| crystal | symmetry | case | experiment | method | remark | result |
|---|---|---|---|---|---|---|
| Mg2SiO4 (magnesium orthosilicate) | P-3m1 | - | Mg2SiO4 (Pnma): density 3.2 g/cm³ (theoretical density) | hybrid DFT (HSE06) | - | cell length a 5.941 Å; lattice constant c 4.775 Å; volumetric mass density 3.201 g/cc; average nearest-neighbour interatomic distance 1.767 Å |
| laitakarite (Bi4Se3) | R-3m | - | - | rSCAN | doubtful: it includes the strain energy of another functional's geometry | E_f -0.30 eV per atom |
| Co5Pd4 | I4/mmm | FM spin arrangement | - | DFT-PBEsol | - | DOS within ~0.2 eV of EF 0.921 states/eV per atom; spin polarization P close to the Fermi level -70.75 %; highest spin moment of any atom 1.938 Bohr magnetons |
| V4Ti3Nb2 | P-3m1 | (0001) plane strained biaxially by +1% | - | hybrid DFT (HSE06) | - | DOS within ~0.2 eV of EF 0.658 states/eV per atom; E_strain 2.875 meV/atom; mean in-plane normal stress in the tension-positive convention 2.938 GPa |